Simulation summary

Within r2SCAN+rVV10, HCHO on the bare tungsten (110) surface (molecularly adsorbed at 0.88 per nm²) is found to have a shortest bond from adsorbate C to surface W of 2.25 Å, a shortest bond from adsorbate O to surface W of 2.06 Å, a shortest bond from adsorbate H to surface W of 2.07 Å, a largest change in C-O bond length on adsorption of 0.252 Å and a largest change in C-H bond length on adsorption of 0.040 Å.